Calculated properties

Q: What does DFT (r2SCAN) give for TiNiP (Pnma)?
A: The electron–phonon coupling constant λ is 0.39, the Σλ_ν/λ for the three lowest phonon branches (ν = 1–3) is 15 %, the superconducting transition temperature is 0.34 K, the anisotropic Tc is 0.40 K, the superconducting transition temperature from the McMillan formula is 0.38 K and the superconducting transition temperature from the Allen–Dynes formula is 0.38 K.

Task: estimate the DFT (r2SCAN) result for Ta₂Co (I4/mcm).
Answer: electron–phonon coupling constant λ 0.54, Σλ_ν/λ for the three lowest phonon branches (ν = 1–3) 32 %, superconducting transition temperature 1.6 K, anisotropic Tc 1.7 K, superconducting transition temperature from the McMillan formula 1.8 K and superconducting transition temperature from the Allen–Dynes formula 1.8 K
Experiment gives it a superconducting temperature of 0.82 K (C16).

Q: What does PBEsol with spin–orbit coupling give for PtAg₇ (Fm3̄m)?
A: The electron–phonon coupling constant λ is 0.09, the Σλ_ν/λ for the three lowest phonon branches (ν = 1–3) is 21 %, the superconducting transition temperature is 0.00 K, the anisotropic Tc is 0.00 K, the phonon-enhanced Sommerfeld coefficient is 4.6 mJ/(K² mol of formula units) and the D(EF) including both spins is 0.22 per eV per atom.

Q: What does DFT (r2SCAN) give for Sn5Te6 (R-3m)?
A: The electron–phonon coupling constant λ is 0.53, the Σλ_ν/λ for the three lowest phonon branches (ν = 1–3) is 18 %, the superconducting transition temperature is 0.68 K, the anisotropic Tc is 0.75 K, the superconducting transition temperature from the McMillan formula is 0.80 K and the superconducting transition temperature from the Allen–Dynes formula is 0.82 K.

Task: estimate the DFT (r2SCAN) result for B2 YMg.
Answer: electron–phonon coupling constant λ 0.38, Σλ_ν/λ for the three lowest phonon branches (ν = 1–3) 62 %, superconducting transition temperature 0.17 K, anisotropic Tc 0.24 K, superconducting transition temperature from the McMillan formula 0.21 K and superconducting transition temperature from the Allen–Dynes formula 0.21 K

Task: estimate the DFT (r2SCAN) result for TmH2 (Fm-3m).
Answer: electron–phonon coupling constant λ 0.32, Σλ_ν/λ for the three lowest phonon branches (ν = 1–3) 76 %, SC transition temperature with 4f magnetism ignored 0.00 K, superconducting transition temperature from an anisotropic calculation without 4f moments 0.00 K, phonon-enhanced Sommerfeld coefficient 1.8 mJ/(K² mol of formula units) and D(EF) including both spins 0.19 per eV per atom

Task: estimate the DFT (r2SCAN) result for ε-TiO.
Answer: electron–phonon coupling constant λ 0.10, Σλ_ν/λ for the three lowest phonon branches (ν = 1–3) 36 %, superconducting transition temperature 0.00 K, anisotropic Tc 0.00 K, phonon-enhanced Sommerfeld coefficient 0.45 mJ/(K² mol of formula units) and D(EF) including both spins 0.09 per eV per atom
Measurements on TiO (phase not stated) find a superconducting temperature of 0.58 K.

Task: estimate the DFT (r2SCAN) result for LaYPd₄Sn₂ (P6̄m2).
Answer: electron–phonon coupling constant λ 0.44, Σλ_ν/λ for the three lowest phonon branches (ν = 1–3) 37 %, superconducting transition temperature 0.35 K, anisotropic Tc 0.33 K, superconducting transition temperature from the McMillan formula 0.40 K and superconducting transition temperature from the Allen–Dynes formula 0.40 K

Task: estimate the DFT (r2SCAN) result for Zr₄GaN₂ (Cmcm).
Answer: electron–phonon coupling constant λ 0.34, Σλ_ν/λ for the three lowest phonon branches (ν = 1–3) 17 %, superconducting transition temperature 0.10 K, anisotropic Tc 0.11 K, superconducting transition temperature from the McMillan formula 0.12 K and superconducting transition temperature from the Allen–Dynes formula 0.12 K

Q: What does DFT (r2SCAN) give for SrPd₅ (P6/mmm)?
A: The electron–phonon coupling constant λ is 0.37, the Σλ_ν/λ for the three lowest phonon branches (ν = 1–3) is 37 %, the superconducting transition temperature is 0.11 K, the anisotropic Tc is 0.20 K, the superconducting transition temperature from the McMillan formula is 0.13 K and the superconducting transition temperature from the Allen–Dynes formula is 0.13 K.

Task: estimate the PBEsol with spin–orbit coupling result for B2 HfRu (Pm-3m).
Answer: electron–phonon coupling constant λ 0.12, Σλ_ν/λ for the three lowest phonon branches (ν = 1–3) 37 %, superconducting transition temperature 0.00 K, anisotropic Tc 0.00 K, phonon-enhanced Sommerfeld coefficient 1.0 mJ/(K² mol of formula units) and D(EF) including both spins 0.20 per eV per atom

Task: estimate the DFT (r2SCAN) result for Mo₂GaC MAX phase (P6₃/mmc).
Answer: electron–phonon coupling constant λ 0.86, Σλ_ν/λ for the three lowest phonon branches (ν = 1–3) 24 %, superconducting transition temperature 9.8 K, anisotropic Tc 11 K, superconducting transition temperature from the McMillan formula 11 K and superconducting transition temperature from the Allen–Dynes formula 11 K
Measurements on it find a superconducting temperature of 4 K (MAX phase).